First-principles data

Compound  Symmetry  Functional  O* adsorption energy ΔE<sub>ads</sub> (hybrid DFT, HSE06+D4) [eV]
Ta<sub>2</sub>GaC MAX phase(10-10) surface  P6<sub>3</sub>/mmc  the study of adsorption in HSE06+D4 (starting from r2SCAN's structures)  -1.41